DFT results

When a Zn atom (bonded to 4 O; 3.80 Å from the defect) at an O vacancy holding one H (charge +1; as H on metal; the missing O was bonded to 2 In and 1 Zn; nearest metals Zn at 1.8 Å, In at 2.1 Å, In at 2.1 Å, Ga at 3.3 Å and Zn at 3.5 Å) in a-InGaZnO4 (cooling rate 3 K/ps) is calculated with LAK on r²SCAN geometries (remark: such values missed their lab check; a learned potential made the glass), the ⁶⁷Zn C_Q is -21.2 MHz.